Simulation summary

Ge incorporated on the La sublattice paired with N incorporated on the O sublattice in A-type lanthanum sesquioxide (charge +1, spin 1/2, on the O site with 4 La at a mean 2.39 Å, about C1 symmetry, nucleus: Ge with 3 O at 1.78 to 1.82 Å and 1 N at 1.83 Å, part of the defect, 1.83 Å from the atom with the most spin) was studied in DD-PBE0 on HSE06 geometries (remark: this charge is never the stable one; the isotropic part lacks core polarization), where its ⁷³Ge Fermi contact hyperfine interaction equals 22.8 MHz and its ⁷³Ge anisotropic hf coupling A_aniso (A∥ = A_iso + 2A_aniso) equals -0.60 MHz.